Ge₂SiH (space group P1) | r²SCAN+rVV10 | density-of-states mass of the electrons: 0.38 mₑ | electron mass in the lightest direction: 0.13 mₑ | electron mass in the heaviest direction: 13.57 mₑ | electrons' distance to the next band at their edge: 0.09 eV | density-of-states mass of the holes: 0.87 mₑ | hole mass in the lightest direction: 0.30 mₑ
LaBi₂TaO₇ (space group Imma) | r2SCAN | density-of-states mass of the electrons: 1.55 mₑ | electron mass in the lightest direction: 0.34 mₑ | electron mass in the heaviest direction: 3.03 mₑ | electrons' distance to the next band at their edge: 0.22 eV | density-of-states mass of the holes: 3.28 mₑ | hole mass in the lightest direction: 1.47 mₑ